Computed values

Q: What does DFT-r2SCAN give for the (305)[010] symmetric tilt GB in C11b-structured WSi2 (remark: a lower structure may exist)?
A: The distance of closest approach between Si atoms is 2.23 Å, the minimum Si–W interatomic distance is 2.45 Å and the distance of closest approach between W atoms is 2.99 Å.

Q: What does DFT-r2SCAN give for Si (Fd-3m, no. 227) (pure shear stress on the (110) plane in the [1-10] direction)?
A: The shortest Si–Si bond length at peak stress among bonds present in the unstrained crystal is 2.36 Å and the longest Si–Si bond length at peak stress (bonds as defined in the unstrained crystal) is 2.39 Å.